[r2SCAN ΔSCF on r2SCAN+rVV10 geometries] bare monoclinic ZrO2(-111), surface Zr atom (bonded to 6 O, and to N of the adsorbate; 0.9 Å below the adsorbate-free surface's top heavy atom; one of 2 alike) beside intact adsorbed Ti(NMe2)4, coverage 0.75 per nm² (remark: its lab check passed, but had no case like this; its calibration, in a metal, may not carry over; less sure for a transition metal in a compound): BE(Zr 3d5/2) relative to E_vac of the surface prior to adsorption (single-line experimental calibration) = 186.42 eV
[HSE06 ΔSCF on r2SCAN+rVV10 geometries] a-Ta2O5 functionalized with OH at 4.7 groups/nm², Zr atom (in C9H24N3Zr; bonded to 3 N, and to 2 O of the surface) of the adsorbed product of the step O-H* + Zr(NEtMe)4 → O-Zr(NEtMe)3* + HNEtMe, coverage 0.79 per nm² (remark: its lab check passed, but had no case like this; one small patch, and a learned potential made the glass; the surface is metastable, as it has a lower form; its calibration, in a metal, may not carry over; the product may have lower forms; less sure for a transition metal in a compound): BE(Zr 3d5/2) relative to E_vac of the surface prior to adsorption (single-line experimental calibration) = 185.34 eV
[PBEsol ΔSCF on r2SCAN+rVV10 geometries] pristine aluminum (111) substrate, Zr atom (bonded to 3 N and 5 C, and to Al of the surface) of intact adsorbed ZrCp(NMe2)3, coverage 0.91 per nm² (remark: its lab check passed, but had no case like this; partly dissociated, with a bond stretched by over 18%; its calibration, in a metal, may not carry over; less sure for a transition metal in a compound): binding energy of the Zr 3d5/2 photoemission line (zero at the Fermi level, calibrated using one measured line) = 180.52 eV